Calculated properties

Ba2ZrRuO6 (space group Fm-3m) (-2% biaxial strain in the (001) plane) was studied in GGA-PBE, where its calculated bandgap energy equals 0.00 eV.
AuAlTe2 (space group P-3m1) was studied in GGA-PBEsol, where its lowest zone-center optical phonon frequency (negative if imaginary) equals 71.98 cm-1.